Formula  Symmetry  Case  Functional  Result
Cu<sub>3</sub>Pd<sub>2</sub>Ba  P6/mmm, #191  same cell size and shape as BaNi<sub>2</sub>Cu<sub>3</sub>  DFT-r2SCAN  mean density of states in a window of roughly ±0.2 eV centred on E<sub>F</sub> 0.253 states/eV per atom; Drude ħω_p (rms average over x, y and z) 4.966 eV; Drude ħω_p (ab-plane component) 4.963 eV; ħω_p,c 4.972 eV; ρ<sub>0λ</sub> averaged over transport directions 15.07 10⁻¹⁶ Ω m²; ρ<sub>0λ</sub> within the basal plane 14.40 10⁻¹⁶ Ω m²
Sn<sub>3</sub>Pb<sub>3</sub>SeS<sub>5</sub>  Cm, #8  +0.75% (100) biaxial strain  DFT-HSE06  minimum optical phonon frequency ω<sub>min</sub> at the Γ point (imaginary modes negative) 39.45 1/cm
MnSi4  I4/mmm  -  PET-OMat-S (machine-learned potential)  maximum zone-centre vibrational frequency of the computational cell 414.3 1/cm
NiCs<sub>2</sub>F<sub>5</sub>  P4/mmm, #123  -  DFT-PBEsol  atomic volume 20.4 A^3/atom